Simulation summary

boron nitride, isolated sheet, uniaxial Δa/a_0 = +2.4% at fixed transverse dimensions, with a the shortest lattice vector; r2SCAN; theoretical band gap E_g 5.26 eV
W5Co (Cmmm), at 7.5 GPa; PW91; magnetization M 0.27 μ_B/atom
CuPt-ordered GaAlAs2 (R3m), -0.75% uniaxial strain along [0001]; GFN1-xTB (tight binding); E_strained − E_unstrained 0.370 meV per atom; uniaxial stress (+ tensile, − compressive) -0.702 GPa
S6TiZr2 (Immm, No. 71); PBE; magnetization M 0.03 μ_B/atom
Cd2GaIn3O8 (R-3m, No. 166), (0001) biaxial strain, ε = +0.8%; PBE; average volume per atom 13.9 A^3/atom
Al2GaInSb4 (P1, No. 1), P1 chemical order, 58% hetero-pairs; PET-OMat-S (machine-learned potential); arithmetic mean of the Voigt and Reuss shear moduli 24.67 GPa; Young's modulus (Voigt–Reuss–Hill average) 62.51 GPa; frequency of the highest optical mode at Γ in the computed cell 302.7 cm⁻¹; E_rel (reference: Cm ordering, 46% unlike pairs) -0.729 meV per atom; Hill-averaged Poisson ratio 0.267; Vickers hardness predicted by an empirical model 3.726 GPa
t-hafnium oxide, at 20 GPa; PBE; a-axis lattice constant 3.506 Å; length of lattice vector c 5.011 Å; volumetric mass density 11.35 g/cm3; mean nearest-neighbor separation 2.059 Å; minimum distance from O to its nearest neighbors 2.059 Å; maximum distance from O to its first-shell neighbors 2.059 Å [experiment: HfO2 (phase not stated) at ambient pressure: density 10.108 g/cm³ (X-ray diffraction)]
AlAs3GaIn (P3m1, No. 156); PBEsol; arithmetic mean of the Voigt and Reuss shear moduli 35.06 GPa; Young's modulus (Voigt–Reuss–Hill average) 89.05 GPa; elastic stiffness coefficient c11 116.2 GPa; elastic stiffness coefficient c12 40.17 GPa; elastic stiffness coefficient c13 34.72 GPa
MgCr2O4 (I41/amd); PBEsol+U; magnetization M 0.00 μ_B/atom
ordered Ru2Ge0.5Si0.5 (P-6, No. 174); PET-OMat-S (machine-learned potential); formation energy from the elements -0.11 eV/atom
Mg2Zn2SSe3 (P3m1), +1% biaxial strain in the (0001) plane; PBEsol; softest optical mode frequency at q = 0 (negative if unstable) 39.55 cm⁻¹; mean electronic dielectric constant ε_∞ 5.718; n_∞ (orientational average) 2.391
fluorite-type cobalt disilicide; r2SCAN; average DOS within approximately ±0.2 eV of the Fermi level 0.324 states/eV per atom; average electron speed at the Fermi level 7.872 10⁵ m/s